Ge substituting for Hf near the a-HfO2/a-InGaZn4O7 interface, 1.1 Å from interface 1 in a-HfO2, coordinated by 5 O | TASK (remark: one site in one model; one charge is only metastable; the glass itself may hold the carrier; includes a wider rearrangement of the stack; involves a charge at which the stack's own anions bond to each other; the same calculation in HSE06 missed its lab check) | thermodynamic transition level ε(+2/0) relative to the valence band maximum of amorphous InGaZn4O7 0.04 eV